Computed values

r2SCAN run on Be4CdPo4Te [I-4] finished: total magnetic moment per atom = 0.00 μB/atom
HSE06 run on SrMg2I6 [P-31m, No. 162] finished: computed smallest direct band-gap energy E_g,dir = 4.26 eV
r2SCAN+rVV10 run on AcP [Fm-3m, No. 225] finished: shear elastic modulus = 45 GPa, E-modulus = 112 GPa
r2SCAN run on KNaPtCuSn2 [P21/c, No. 14] finished: total magnetic moment per atom = 0.00 μB/atom